Calculated properties

Compound & Symmetry & System & Functional & Remark & Result \\
\hline
OH-terminated m-HfO2(-111) (terminal OH: 2.3 nm⁻², bridging OH: 2.3 nm⁻²) & - & surface Hf atom (bonded to 6 O, and to O of the adsorbate; 1.6 Å below the adsorbate-free surface's top heavy atom; one of 2 alike) beside the adsorbed product of the step O-H* + Hf(OiPr)4 → O-Hf(OiPr)3* + iPrOH, at a coverage of 0.76/nm² & PBEsol ΔSCF on r²SCAN+rVV10 geometries & its lab check passed, but had no case like this; the product may have lower forms; less sure for a transition metal in a compound & Hf 4f7/2 core-level shift with respect to the substrate line 0.14 eV \\
non-crystalline InGaZnO4 & - & In atom (with a share of the trapped electrons; neighbours O at 2.08, 2.10 and 2.36 Å; nearest metal Zn at 2.93 Å; 3.27 Å from the defect) at an O vacancy holding one H (charge -1; as H on metal; the missing O was bonded to 2 In, 1 Ga and 1 Zn; nearest metals Zn at 1.6 Å, Ga at 2.2 Å, In at 2.4 Å, Ga at 3.1 Å and In at 3.3 Å) & HSE06 ΔSCF on r²SCAN geometries & not checked against measurements; a learned potential made the glass; metals trap two of the electrons, and in HSE06 such forms are almost never as stable as charge +1; without the cell's charged background, about 0.2 eV higher per unit of positive charge & In 3d chemical shift in binding energy, referenced to the average of all In sites in the defect-free film -0.25 eV \\
a-SiO2 with an OH site density of 4.1 sites/nm² & - & reaction O-H* + HfCpCl3 → O-HfCl3* + CpH (HfCpCl3 = trichloro(cyclopentadienyl)hafnium) at a full inhibitor layer of bis(dimethylamino)dimethylsilane (bound by SiMe2(NMe2)2 + H* → SiC4H12N* + C2H7N; 2.1 per nm²), in-plane cell area 1.45 nm², pressure of the gas 10 Pa & transition-state theory on ωB97M-V//r²SCAN+rVV10 & not checked against measurements; an unconfirmed saddle; one patch of a glass that a learned potential made; the slab has a lower form; with estimated vibrations & log10 k_fwd (k_fwd in s⁻¹, adsorbed reactant) at 250 °C -7.9 \\
gas-phase reaction Be(NEtMe)2 → Be(NHMe)(NEtMe) + C2H4 & - & - & PBE0-D3(BJ) & - & absolute wavenumber of the transition state's imaginary normal mode 724 cm^-1; r‡(C···H), breaking 1.780 angstrom; r‡(N···C), breaking 1.572 angstrom; TS N-H bond distance (bond being made) 1.121 angstrom \\
gaseous CFBr2I⁻ & - & doublet, anion of: dibromofluoroiodomethane & ωB97X-D3(BJ) & - & Hirshfeld spin density on each bromine atom 0.09; net Hirshfeld spin population at the I site 0.43 \\
NbSi2 & P6222 & randomly located oxygen interstitial defects (O_i), defect-to-lattice-site ratio 5.8:100 & DFT (PBEsol) & - & typical O–O nearest-neighbor distance 3.48 angstrom; typical dNN(O→Nb) 2.30 angstrom; typical dNN(O→Si) 1.69 angstrom; typical Nb–Nb nearest-neighbor distance 3.24 angstrom; typical dNN(Nb→Si) 2.61 angstrom; typical Si–Si nearest-neighbor distance 2.55 angstrom \\
CF3 on clean Cu(111) & - & adsorbed as the whole molecule, 1.14 per square nanometre & rev-vdW-DF2 & - & shortest bond from adsorbate C to surface Cu 1.99 angstrom \\
hydroxylated α-Al2O3(0001) surface with 15.3 bridging OH groups per nm² & - & band of the bend of OH bonded to two Al (the 3rd highest in wavenumber of 3 such; 2 modes per cell) at the reacting site before the step O-H* + O-HfCl3* → (O)2HfCl2* + HCl (earlier: HfCl4 binds at O-H and loses Cl as HCl), A_cell = 1.4 nm² & DFT (PBEsol) & such values missed their lab check in r2SCAN+rVV10; less sure, as it couples to atoms that were held & intensity-weighted harmonic frequency ΣI_iω_i/ΣI_i 757 cm^-1 \\
Mo & Im-3m & freestanding 0.73-nm-thick (111)-oriented thin film, 8-atomic-layer slab, ordered H adsorption on the top side at a coverage of 5.8 × 10¹⁴ atoms/cm², conduction along [1-21] at 300 K & RPBE on rescaled r²SCAN geometries & not checked against measurements & ballistic electrical conductance per unit transverse length 5.00 G₀/nm; area-normalized ballistic conductance 0.529 ×10¹⁵ S/m²; ratio of ballistic conductance per cross-sectional area to that of the bulk 0.437; conductivity normalised by its bulk value at the same constant τ 0.137; ballistic conductance relative to the clean film along the same crystal direction 0.695 \\
adsorbed Al(C2H5)2 on Al/Ni-terminated NiAl(110) & - & - & rev-vdW-DF2 & this method missed its lab check & formation energy, ΔE_form, using solid Al, CH4 gas and H2 gas as references 1.61 eV \\
Y2Al & Pnma & geometry optimized at the r²SCAN level, axis convention b < a < c & LAK & - & ballistic conductance per unit area across the (001) plane 0.308 ×10¹⁵ S/m²; ballistic conductance per unit area across the (100) plane 0.313 ×10¹⁵ S/m²; ballistic conductance per unit area across the (010) plane 0.238 ×10¹⁵ S/m²; ballistic conductance per unit area across the (110) plane 0.280 ×10¹⁵ S/m²; ballistic conductance per unit area across the (101) plane 0.297 ×10¹⁵ S/m²; ballistic conductance per unit area across the (011) plane 0.266 ×10¹⁵ S/m² \\
SiCl2(ads) on CoSi2(111) with Si termination and a precoverage of 16.1 Si/nm² & - & lateral cell area: 1.12 nm² & RPBE//rev-vdW-DF2 & the same calculation in rev-vdW-DF2 missed its lab check on clean surfaces & adsorption energy E_ads (negative = bound) -1.11 eV; shift in adsorption energy vs. the clean surface (positive if weaker) 0.49 eV \\
transition state of the gas-phase protolysis Ni(tmeda)Cl2 + HI → Ni(tmeda)ClI + HCl & - & triplet path; tmeda: tetramethylethylenediamine & ωB97X-D3(BJ) & - & r_Ni–Cl (breaking bond) 2.41 angstrom; breaking-bond Ni-Cl MBO 0.51; r_H–I (breaking bond) 1.84 angstrom; breaking-bond H-I MBO 0.53; interatomic distance R(Ni-I) of the incipient bond 2.83 angstrom; Mayer bond order of the forming Ni-I bond 0.46 \\
zinc-blende-type ZnO alloyed with Be at a cation fraction of 4.17% & - & fully relaxed, single Zn46Be2O48 SQS & r²SCAN+rVV10 & not checked against measurements & ΔE vs. wurtzite (B4) 15.6 meV per formula unit \\
gas-phase ion-pair formation e⁻ + Ga(allyl)Me2 → Ga(allyl)Me⁺ + CH3⁻ + e⁻ & - & - & B2GP-PLYP-D3(BJ)//ωB97X-D3(BJ) & not checked against measurements & thermochemical threshold at 0 K 9.07 eV \\
single gas-phase pair of neutral Ni and Cu atoms & - & CM-frame energies, classical scattering off the repulsive wall of the lowest electronic state found & scalar-relativistic LDA & not checked against measurements & diffusion cross-section Q⁽¹⁾ at E = 100 eV 3.32 Å²; diffusion cross-section Q⁽¹⁾ at E = 300 eV 2.10 Å²; diffusion cross-section Q⁽¹⁾ at E = 1000 eV 1.11 Å²; diffusion cross-section Q⁽¹⁾ at E = 3000 eV 0.579 Å² \\